According to GGA-PBEsol, In3Al2P5 (space group I-4m2) (+1% biaxial strain in the (001) plane) has a mean atomic volume of 23.5 Å3/atom.

According to rSCAN, WSi2 (space group Fm-3m) has an electronic density of states near the Fermi level (within about 0.2 eV) of 0.776 states/eV per atom and an avg. Fermi velocity v_F of 4.828 10⁵ m/s.

According to GGA-PBE, rutile HfO2 (started as rutile) has an energy per atom referenced to the Pa-3 structure of -104.6 meV/atom.

At the WC level, SiSn (space group Pm-3m) shows an avg. Fermi velocity v_F of 13.51 10⁵ m/s and an energy per atom referenced to the P3m1 structure of 286.0 meV/atom.

At the RPBE level, ReNiBi (space group F-43m) shows a net spin moment of 1.07 Bohr magnetons per atom.

At the optB88-vdW level, NbMo3C2N2 (space group Pm) (-2.4% biaxial strain in the (010) plane) shows an electronic density of states near the Fermi level (within about 0.2 eV) of 0.304 states/eV per atom.

At the rVV10 level, B2NSb (space group C2/m) shows a formation energy from the elements of 0.14 eV per atom.

According to GGA-PBE, a free-standing 2D crystal of FeI2 has a workfunction of 4.89 eV.

At the GGA-PBE level, HfSiO4 (space group Ima2) (remark: doubtful) shows a m_h* (harmonic average over directions) of 2.198 m0.

According to GGA-PBE, InGaAl2N4 (space group P-4m2) has a mean atomic volume of 12.1 Å3/atom.

At the GGA-PBEsol level, Fe4CoNi5 (space group P4/mmm) (on the lattice of Fe4CoPt5) shows an average nearest-neighbor distance of 2.642 Å and a mean distance between the nickel site and the 12 closest atoms of 2.662 Å.

At the GGA-PBEsol level, Ta3SiGe4 (space group P-43m) shows a formation energy from the elements of 0.92 eV per atom.